[r²SCAN] ordered PbS₀.₅Se₀.₅ (P4̄m2): hole mass (harmonic mean over directions) = 0.580 m_e
[LDA] CdAuSn intermetallic (F4̄3m), on the lattice of AgAuSn: density of states within about 0.2 eV of the Fermi level = 0.286 states/eV per atom, mean Fermi velocity = 11.72 10⁵ m/s
[r²SCAN] strontium platinum hydride SrPtH₄ (Immm): lattice constant a = 4.238 Å, lattice constant b = 4.932 Å, lattice constant c = 7.075 Å, density = 6.439 g/cm³, mean distance to the nearest neighbour = 1.810 Å, mean distance from Pt to its 4 nearest neighbours = 1.637 Å
[SOGGA11] SrSiSn₃ (Fmm2): volume = 30 Å³ per atom
[GGA-PBEsol] trigonal Li₂ZrF₆: energy of formation = -3.4 eV per atom
[rMS-RPBEl] NS2O (P-1), at 8 GPa: computed band gap = 1.4 eV
[GGA-PBEsol] RuRh₃Au₄ intermetallic (C222): bulk modulus = 233 GPa
[vdW-DF3-opt2] Cd₂Al₂Se₃Te₂ (P3̄m1): lowest optical phonon at the zone centre (negative if imaginary) = 28.47 cm⁻¹
[PBEsol+DMFT] L12 TiPt3 (Pm-3m): largest lasting moment of a d shell in the paramagnet = 0.090 μB, largest instantaneous moment of a d shell = 1.554 μB, mass enhancement of the quasiparticles = 1.075
[r2SCAN+SOC] TaVAl₂ intermetallic (P4/mmm): density of states within about 0.2 eV of the Fermi level = 0.528 states/eV per atom, mean Fermi velocity = 3.422 10⁵ m/s
[PBEsol+DMFT] MgMnAl intermetallic (Pmmm): largest lasting moment of a d shell in the paramagnet = 2.361 μB, largest instantaneous moment of a d shell = 2.812 μB
[GGA-PBEsol] ordered Cs₁.₅Rb₀.₅Te (P4̄m2): bulk modulus = 12 GPa